Computed values

Crystal	Space group	System	Theory	Result
Ca3V2O8	C2/m	(20-1) surface	r²SCAN+U	surface energy 0.70 J/m²
trigonal TiVRe10N6	P3m1	-	r2SCAN	density 16.78 g/cm³; energy above competing phases 21 meV/atom; cohesive energy 6.74 eV/atom; states at Fermi level 0.30 per eV per atom
monoclinic SrB2O3F2	P21	-	r2SCAN	density 4.10 g/cm³; energy above competing phases 9 meV/atom; cohesive energy 6.25 eV/atom
(001)-oriented triclinic TlLu7Ge4O20 surface	P1	-	r2SCAN	surface energy 0.72 J/m²